Computed values

Compound, Theory, Gate electrode voltage [V], Capacitance-equivalent thickness t_CET [nm]
H|Si2|CH3 at +2% strain with 12×10¹² holes per cm², "Quantum ESPRESSO (PBE, charged gate)", -1.33, 1.72
H|Si1Ge1|H with 15×10¹² holes per cm², "Our DFT code (LDA, rigid bands)", -1.38, 1.70